| Crystal | Case | Functional | Remark | Result |
|---|---|---|---|---|
| amorphous oxide with a metal composition of In:Ga:Zn = 2:3:1 | O atom (bonded to 3 In and 1 Zn; 2.73 Å from the defect) at an O vacancy holding two H (charge 0; as two H on metals; the missing O was bonded to 1 In and 2 Ga; nearest metals Ga at 2.0 Å, In at 2.1 Å, Ga at 2.5 Å, In at 3.0 Å and Ga at 3.4 Å) | LAK on r2SCAN geometries | such values missed their lab check; a learned potential made the glass | ¹⁷O quadrupole coupling constant (C_Q) -1.56 MHz |
| amorphous In-Zn oxide (In:Zn = 1:5) | O atom (bonded to 1 In and 3 Zn; 3.19 Å from the defect) at an O vacancy holding one H (charge +1; as H on metal; the missing O was bonded to 1 In and 3 Zn; nearest metals Zn at 2.1 Å, Zn at 2.2 Å, Zn at 2.4 Å, In at 2.4 Å and Zn at 3.1 Å) | HSE06 on r2SCAN geometries | such values missed their lab check; a learned potential made the glass; the sign means little, as η is near 1 | ¹⁷O quadrupole coupling constant (C_Q) 1.70 MHz |
| amorphous oxide with a metal composition of In:Ga:Zn = 4:1:1 | O atom (bonded to 1 In, 1 Ga and 1 Zn; 3.51 Å from the defect) at an O vacancy (charge +2; the missing O was bonded to 2 In and 1 Ga; nearest metals In at 2.5 Å, Ga at 2.6 Å, In at 2.6 Å, In at 3.2 Å and In at 3.5 Å) | r2SCAN meta-GGA | such values missed their lab check; a learned potential made the glass | ¹⁷O quadrupole coupling constant (C_Q) 4.83 MHz; asymmetry parameter η of the electric field gradient tensor 0.46 |
| Ga-Zn-O in the amorphous phase (Ga:Zn at. ratio 2:1) | O atom (bonded to 2 Ga and 1 Zn; 2.57 Å from the defect) at an O vacancy (charge 0; the missing O was bonded to 2 Ga and 2 Zn; nearest metals Zn at 2.1 Å, Ga at 2.2 Å, Ga at 2.2 Å, Zn at 2.3 Å and Ga at 3.5 Å) | LAK on r2SCAN geometries | such values missed their lab check; a learned potential made the glass | ¹⁷O quadrupole coupling constant (C_Q) 5.02 MHz |
| amorphous oxide with a metal composition of In:Ga:Zn = 1:1:2 | O atom (bonded to 2 In, 1 Ga and 1 Zn; to 1 In, 1 Ga and 1 Zn without the defect; 2.98 Å from the defect) at an O vacancy holding one H (charge -1; as H on metal; the missing O was bonded to 1 In, 1 Ga and 2 Zn; nearest metals In at 1.6 Å, Ga at 1.6 Å, Zn at 2.5 Å, Ga at 2.9 Å and Zn at 2.9 Å) | LAK on r2SCAN geometries | such values missed their lab check; a learned potential made the glass; metals trap two of the electrons, and in HSE06 such forms are almost never as stable as charge +1 | ¹⁷O quadrupole coupling constant (C_Q) 1.40 MHz |
| amorphous oxide with a metal composition of In:Ga:Zn = 3:1:1 | O atom (bonded to 2 In and 1 Ga at 1.86 to 2.19 Å), defect-free, quenched sample 6 | LAK on r2SCAN geometries | such values missed their lab check; a learned potential made the glass | ¹⁷O quadrupole coupling constant (C_Q) 4.71 MHz |
| Ga-Zn-O in the amorphous phase (Ga:Zn at. ratio 5:1) | O atom (bonded to 3 Ga at 1.85 to 2.08 Å), defect-free, quenched sample 4 | r2SCAN with semicore states | such values missed their lab check; a learned potential made the glass; the sign means little, as η is near 1 | ¹⁷O quadrupole coupling constant (C_Q) 4.44 MHz |
| amorphous Ga2O3 | O atom (bonded to 3 Ga; 2.62 Å from the defect) at an O vacancy holding one H (charge -1; as H on metal; the missing O was bonded to 3 Ga; nearest metals Ga at 1.4 Å, Ga at 1.5 Å, Ga at 2.6 Å, Ga at 2.8 Å and Ga at 3.4 Å) | HSE06 on r2SCAN geometries | such values missed their lab check; a learned potential made the glass; the structure isn't a minimum in HSE06; metals trap two of the electrons | ¹⁷O quadrupole coupling constant (C_Q) 4.93 MHz |
| amorphous oxide with a metal composition of In:Ga:Zn = 3:1:2 | O atom (bonded to 2 In and 2 Zn; 3.29 Å from the defect) at an O vacancy holding one H (charge -1; as H on metal; the missing O was bonded to 3 In and 1 Ga; nearest metals In at 2.0 Å, Ga at 2.1 Å, In at 2.2 Å, In at 2.2 Å and Zn at 3.3 Å) | HSE06 on r2SCAN geometries | such values missed their lab check; a learned potential made the glass; it may ionize in a larger cell; metals trap two of the electrons, and in HSE06 such forms are almost never as stable as charge +1 | ¹⁷O quadrupole coupling constant (C_Q) 2.49 MHz |
| amorphous In-Ga-Zn oxide (In:Ga:Zn = 2:1:3) | O atom (bonded to 1 In, 1 Ga and 3 Zn; 3.12 Å from the defect) at interstitial H (charge +1; as a hydroxyl; nearest metals Zn at 2.5 Å, Zn at 2.5 Å, Zn at 2.6 Å, In at 2.7 Å and In at 3.2 Å) | r2SCAN meta-GGA | such values missed their lab check; a learned potential made the glass; includes a lasting rearrangement of the glass | ¹⁷O quadrupole coupling constant (C_Q) 0.59 MHz; asymmetry parameter η of the electric field gradient tensor 0.73 |
| amorphous InGaZnO4 | O atom (bonded to 1 In and 2 Ga; 3.49 Å from the defect) at interstitial H (charge +1; as a hydroxyl; nearest metals Ga at 2.5 Å, Ga at 2.5 Å, In at 2.8 Å, In at 2.8 Å and Ga at 3.2 Å) | HSE06 on r2SCAN geometries | such values missed their lab check; a learned potential made the glass; includes a lasting rearrangement of the glass | ¹⁷O quadrupole coupling constant (C_Q) 3.60 MHz |
| Ga-Zn-O in the amorphous phase (Ga:Zn at. ratio 1:1) | O atom (bonded to 1 Ga and 3 Zn; 3.30 Å from the defect) at interstitial H (charge -1; as a hydroxyl; nearest metals Zn at 2.4 Å, Ga at 2.5 Å, Ga at 2.6 Å, Zn at 2.6 Å and Ga at 2.9 Å) | HSE06 on r2SCAN geometries | such values missed their lab check; a learned potential made the glass; metals trap two of the electrons | ¹⁷O quadrupole coupling constant (C_Q) -1.60 MHz |